First-principles data

| Formula | Space group | Theory | Atomic volume [Å³ per atom] |
|---|---|---|---|
| tetragonal Zn₂OS | I4̄2d, tetragonal | r2SCAN | 15.2 |